| Compound | Space group | System | Method | Remark | Result |
|---|---|---|---|---|---|
| trigonal SSe₂Zn₃ | P3m1, no. 156 | ε_[11̄00] = -0.5%, uniaxial | Stillinger-Weber (force field) | - | strain energy Es 0.141 meV atom⁻¹; σ (uniaxial, tension positive) -0.407 GPa |
| β-quartz O₂Si | - | (101̄0) in-plane biaxial strain of -0.75% | MACE-MPA-0 (machine-learned potential) | - | strain energy Es 1.059 meV atom⁻¹; average in-plane stress (tensile positive) -1.620 GPa |
| trigonal Au₂NiPdSn₄ | P3̄m1, no. 164 | (0001) in-plane biaxial strain of +2.4% | MACE-MPA-0 (machine-learned potential) | - | strain energy Es 10.90 meV atom⁻¹; average in-plane stress (tensile positive) 3.331 GPa |
| trigonal AsSb₆SiZr₁₀ | P3̄1m, no. 162 | ε_[0001] = +2%, uniaxial | SevenNet-0 (machine-learned potential) | - | strain energy Es 1.739 meV atom⁻¹; σ (uniaxial, tension positive) 1.239 GPa |
| rhombohedral Co₉MoTa₂ | R3m, no. 160 | (0001) in-plane biaxial strain of -1.6% | PBEsol | doubtful | strain energy Es 11.24 meV atom⁻¹ |
| Ti2Ru4IrAl3 | P4mm | -2.4% biaxial strain in the (001) plane | SevenNet-0 (machine-learned potential) | - | strain energy Es 13.20 meV atom⁻¹; average in-plane stress (tensile positive) -6.484 GPa |
| monoclinic HfPtSe₄ | P2/m, no. 10 | (100) in-plane biaxial strain of -1.2% | PBE+D3(BJ) | - | strain energy Es 2.425 meV atom⁻¹; average in-plane stress (tensile positive) -1.315 GPa |
| monoclinic ordered Sn₀.₂₅Ge₀.₇₅Se₀.₅Te₀.₅ | Pm, no. 6 | (001) in-plane biaxial strain of -2% | LDA | - | strain energy Es 8.198 meV atom⁻¹; average in-plane stress (tensile positive) -2.734 GPa |
| orthorhombic ordered Ge₀.₂₅Si₀.₇₅ | Pmn2₁, no. 31 | (001) in-plane biaxial strain of -1.5% | GFN1-xTB (tight binding) | - | strain energy Es 4.106 meV atom⁻¹; average in-plane stress (tensile positive) -1.979 GPa |
| SrCa3Hg2Sn2 | P-4m2 | +1.5% uniaxial strain along [001] | PBE | doubtful | strain energy Es 1.303 meV atom⁻¹ |
| rhombohedral BiSb₇Te₁₂ | R3m, no. 160 | (0001) in-plane biaxial strain of +1% | PBE+D3(BJ) | - | strain energy Es 1.337 meV atom⁻¹; average in-plane stress (tensile positive) 0.669 GPa |
| monoclinic Mg₃SSe₅Zn₃ | Cm, no. 8 | (001) in-plane biaxial strain of +0.75% | PET-OMAD-S (machine-learned potential) | - | strain energy Es 0.845 meV atom⁻¹; average in-plane stress (tensile positive) 0.744 GPa |
| cubic N₄ScTi₃ | Pm3̄m, no. 221 | (001) in-plane biaxial strain of -2% | PET-OMAD-S (machine-learned potential) | - | strain energy Es 16.48 meV atom⁻¹; average in-plane stress (tensile positive) -14.55 GPa |
| trigonal ordered Zr₀.₅Ti₀.₅S₁.₅Se₀.₅ | P3m1, no. 156 | ε_[112̄0] = +1%, uniaxial | r2SCAN+D3(BJ) | - | strain energy Es 0.751 meV atom⁻¹; σ (uniaxial, tension positive) 1.256 GPa |
| monoclinic Ni₃PdSi₄ | Pm, no. 6 | ε_[001] = +1%, uniaxial | GFN1-xTB (tight binding) | doubtful: it relaxed to a cell whose proportions differ from the given one's by over 8% | strain energy Es 0.395 meV atom⁻¹; σ (uniaxial, tension positive) 0.713 GPa |
| HfSe₆TaZr | - | ultrathin sheet, +1.5% equibiaxial in-plane strain | PET-MAD-S 1.6 (machine-learned potential) | - | strain energy Es 4.858 meV atom⁻¹; mean normal membrane stress (tension positive) 1.267 N/m |
| MoSi2-type CuHf₂ | I4/mmm, no. 139 | (001) in-plane biaxial strain of -0.8% | SevenNet-l3i5 (machine-learned potential) | - | strain energy Es 0.937 meV atom⁻¹; average in-plane stress (tensile positive) -1.012 GPa |
| zinc-blende AsGa | F4̄3m, no. 216 | [110], [001] shear strain component = +4.5% | MACE-MPA-0 (machine-learned potential) | - | strain energy Es 6.829 meV atom⁻¹; tangential stress 2.053 GPa |
| GaAlN2 | P3m1 | +1.2% biaxial strain in the (0001) plane | PBE | - | strain energy Es 4.144 meV atom⁻¹; average in-plane stress (tensile positive) 5.155 GPa |
| Li2TiSiO5 | P4/nmm | +1.5% biaxial strain in the (001) plane | PET-OMat-S (machine-learned potential) | - | strain energy Es 2.906 meV atom⁻¹; average in-plane stress (tensile positive) 2.985 GPa |
| tetragonal AsLiMnO₄ | I4̄, no. 82 | ε_[001] = +1.6%, uniaxial | PET-OMat-S (machine-learned potential) | - | strain energy Es 0.229 meV atom⁻¹; σ (uniaxial, tension positive) 0.353 GPa |
| orthorhombic ordered Sn₀.₅Si₀.₅O₂ | Cmmm, no. 65 | (010) in-plane biaxial strain of +0.5% | PET-MAD-S 1.6 (machine-learned potential) | - | strain energy Es 1.152 meV atom⁻¹; average in-plane stress (tensile positive) 3.738 GPa |
| rhombohedral Al₂NP | R3m, no. 160 | (112̄0) in-plane biaxial strain of +1% | PET-OMat-S+D3(BJ) (machine-learned potential) | - | strain energy Es 2.604 meV atom⁻¹; average in-plane stress (tensile positive) 2.702 GPa |
| orthorhombic CoFe₁₄Ni | Cmmm, no. 65 | (001) in-plane biaxial strain of -1% | MACE-MPA-0 (machine-learned potential) | - | strain energy Es 2.894 meV atom⁻¹; average in-plane stress (tensile positive) -3.983 GPa |
| trigonal AlInN₃Sc | P3m1, no. 156 | ε_[11̄00] = -4.5%, uniaxial | PET-OMAD-S (machine-learned potential) | - | strain energy Es 24.99 meV atom⁻¹; σ (uniaxial, tension positive) -17.34 GPa |
| orthorhombic ordered Hf₀.₈Zr₀.₂N | Immm, no. 71 | (001)-plane biaxial strain: +1.5%, cell clamped out of plane | PET-OMAD-S (machine-learned potential) | - | strain energy Es 9.908 meV atom⁻¹; average in-plane stress (tensile positive) 8.686 GPa |
| Ta2O5 | Pmm2 | +1.6% uniaxial strain along [010] | PBE | - | strain energy Es 1.849 meV atom⁻¹; σ (uniaxial, tension positive) 2.631 GPa |
| trigonal ordered Sc₀.₂₅In₀.₂₅Al₀.₅N | P3m1, no. 156 | (101̄0) in-plane biaxial strain of -1% | CHGNet 0.3.0 (machine-learned potential) | - | strain energy Es 1.672 meV atom⁻¹; average in-plane stress (tensile positive) -2.042 GPa |
| BiSb3Te6 | Cm | +1.2% biaxial strain in the (100) plane | PBE+D3(BJ) | - | strain energy Es 1.907 meV atom⁻¹; average in-plane stress (tensile positive) 0.788 GPa |
| InGaO3 | Cm | -1.5% biaxial strain in the (100) plane | PBE | - | strain energy Es 3.106 meV atom⁻¹; average in-plane stress (tensile positive) -2.576 GPa |
| BiIn2SbTe6 | - | sheet, -2% uniaxial strain along a shortest lattice vector | PBE | - | strain energy Es 2.119 meV atom⁻¹; uniaxial stress as force per unit width (positive for tension) -1.072 N/m |
| rock-salt ClLi | - | (110)-plane biaxial strain: +4.5%, cell clamped out of plane | PBE+D4 | - | strain energy Es 16.45 meV atom⁻¹; average in-plane stress (tensile positive) 3.173 GPa |